* InGaZnO4 quenched into the amorphous state at 270 K ps⁻¹, O atom (bonded to 2 Ga and 1 Zn; 3.68 Å from the defect) at an O vacancy (charge +2; the missing O was bonded to 2 Ga and 1 Zn; nearest metals Ga at 2.1 Å, Ga at 2.7 Å, Zn at 2.7 Å, Ga at 3.4 Å and Zn at 3.9 Å): r2SCAN meta-GGA (remark: not checked against measurements; a learned potential made the glass; without the cell's charged background, about 0.2 eV higher per unit of positive charge; with the core hole its sign may differ) initial-state O 1s binding-energy shift (relative to its element's mean in the defect-free film) -0.03 eV, initial-state O 1s binding-energy shift (relative to the same atom without the defect) 0.04 eV
* amorphous indium gallium zinc oxide with an atomic ratio of In:Ga:Zn = 1:1:2, O atom (bonded to 1 In and 3 Zn; 3.74 Å from the defect) at interstitial H (charge +1; as a hydroxyl; nearest metals Zn at 2.3 Å, Zn at 2.5 Å, Ga at 2.5 Å, In at 2.9 Å and Ga at 3.0 Å): r2SCAN meta-GGA (remark: not checked against measurements; a learned potential made the glass; without the cell's charged background, about 0.2 eV higher per unit of positive charge; with the core hole its sign may differ) initial-state O 1s binding-energy shift (relative to its element's mean in the defect-free film) 0.51 eV, initial-state O 1s binding-energy shift (relative to the same atom without the defect) 0.50 eV
* amorphous indium gallium zinc oxide with an atomic ratio of In:Ga:Zn = 1:2:1, O atom (bonded to 1 In, 1 Ga and 1 Zn; 2.98 Å from the defect) at an O vacancy (charge +2; the missing O was bonded to 2 Ga and 1 Zn; nearest metals Zn at 2.2 Å, Ga at 2.3 Å, Ga at 2.6 Å, Zn at 3.3 Å and Zn at 3.5 Å): r2SCAN meta-GGA (remark: not checked against measurements; a learned potential made the glass; without the cell's charged background, about 0.2 eV higher per unit of positive charge; with the core hole its sign may differ) initial-state O 1s binding-energy shift (relative to its element's mean in the defect-free film) -0.34 eV, initial-state O 1s binding-energy shift (relative to the same atom without the defect) 0.20 eV